{"formula": "CsVH₂Br₈", "sg": "P1̄", "xc": "DFT-HSE06", "calculated least direct gap [eV]": 1.37, "calculated band gap with spin-orbit coupling [eV]": 1.26}
{"formula": "cesium plutonium fluoride CsPu₃F₉", "sg": "Amm2", "xc": "DFT-HSE06", "calculated least direct gap [eV]": 1.70}